First-principles data

| Compound | Case | Functional | Remark | Reaction energy of the ligand's uptake [eV] |
|---|---|---|---|---|
| (111)-oriented bixbyite In₂O₃ with a clean surface | reaction In(acac)* + Hacac(g) → In(acac)2* + H* (on O) at a top In atom (originally bonded to 5 O), 1.78 nm² slab cell | RPBE//r2SCAN+rVV10 | not checked against measurements; a state may be metastable | 0.77 |